{"formula": "a-HfO2 slab with 6.7 surface OH per nm²", "case": "GaCl3 adsorbed on a full inhibitor layer of (dimethylamino)trimethylsilane (bound by SiMe3(NMe2) + H* → SiC3H9* + C2H7N; 2.5 per nm²), less one molecule per cell,, in-plane cell area 1.19 nm²", "xc": "transition-state theory on ωB97M-V//r²SCAN+rVV10", "remark": "not checked against measurements; one patch of a glass that a learned potential made; with estimated vibrations", "Arrhenius activation energy E_a,des for desorption of the intact molecule, T = 250 °C [eV]": 1.96, "decadic logarithm of the molecular desorption rate constant in s⁻¹ at 150 °C": -5.2, "decadic logarithm of the molecular desorption rate constant in s⁻¹ at 250 °C": -0.8, "decadic logarithm of the molecular desorption rate constant in s⁻¹ at 350 °C": 2.3}